Computed values

Crystal & Symmetry & System & Theory & Remark & Result & lab value \\
\hline
TaNb2Ni2Al7 & Cm & -3% uniaxial strain along [010] & DFT (PBEsol) & - & density of states N(E) averaged over approximately EF ± 0.4 eV 0.596 states/eV per atom; energy relative to the unstrained structure 12.06 meV per atom; axial stress under uniaxial loading (tensile positive) -9.083 GPa & - \\
AuCoO2 & P63/mmc & -2.25% uniaxial strain along [0001] & BLYP & - & calculated min. direct gap 0.828 eV & - \\
Zr2InTe4 & P2/m & - & MACE-MPA-0 (machine-learned potential) & - & incompressibility 22 GPa & - \\
C18H10Se2 & P2_1/c & - & r2SCAN+D4 & - & lowest q = 0 optical phonon frequency ν_opt (minus sign if imaginary) 42.33 cm⁻¹; average ε∞ 3.830; directionally averaged long-wavelength refractive index 1.957 & - \\
NiCu6Ge & P-6m2 & - & MS1 & - & density of states N(E) averaged over approximately EF ± 0.2 eV 0.352 states/eV per atom & - \\
Cu2GeTe3 (copper germanium telluride) & Immm & - & r2SCAN meta-GGA & - & ρ_calc 7.297 g/cc; average nearest-neighbor distance 2.771 Å; cell parameter a 3.973 Å; unit cell dimension b 5.622 Å; length of lattice vector c 11.87 Å; ⟨dNN⟩ (Cu site, 6-fold coordination) 2.781 Å & Cu2GeTe3 (phase not stated): density 5.92 g/cm³ \\
ordered PbS0.5Te0.5 & C2/m & - & HSE06 hybrid DFT & - & E_f -0.49 eV/atom & - \\
MnFe & Pmma & - & DFT-LDA & - & density of states N(E) averaged over approximately EF ± 0.2 eV 1.165 states/eV per atom; mean Fermi velocity ⟨vF⟩ 3.131 10⁵ m/s & - \\
Sc2RePt3Si4 & P-4m2 & at the lattice parameters of Y2RePt3Si4 & DFT (PBEsol) & - & density of states N(E) averaged over approximately EF ± 0.2 eV 0.434 states/eV per atom & - \\
Li2HCl & R-3m & biaxially strained by +3% in the (0001) plane, cell otherwise fixed & PET-OMat-S (machine-learned potential) & without LO-TO splitting & maximum zone-center phonon frequency (no LO-TO splitting) 752 cm⁻¹ & - \\
TaSiC2 & Pmm2 & - & TPSS & - & E_f 0.42 eV/atom & - \\
Heusler MnCo2Si & Fm-3m & -1% biaxial strain in the (111) plane & DFT-LDA & doubtful: the smearing may have much effect on the result & total magnetic moment per atom 1.25 μB/atom & unstrained MnCo2Si (L2_1 Heusler, Fm-3m): saturation moment per atom 1.23 μB \\
Ba4Co & Pm-3m & - & MS-B86bl & - & cell volume per atom 49.9 A^3/atom & - \\
Mn3B4 & Immm & - & r2SCAN meta-GGA & - & density of states N(E) averaged over approximately EF ± 0.2 eV 0.274 states/eV per atom; spin polarisation in the vicinity of the Fermi level 9.41 %; maximum atom-resolved spin moment 2.567 μB & ordered moment 0.44 μB (powder, for Mn, Mn at 4(g) site, neutron diffraction) \\
HCl (hydrogen chloride) & Pnma & - & DFT-LDA & - & reciprocal of the direction-averaged inverse hole effective mass 1.187 m_0 & - \\
Y2Sb2Te3 & R-3m & - & rVV10 & without LO-TO splitting & maximum zone-center phonon frequency (no LO-TO splitting) 167 cm⁻¹ & - \\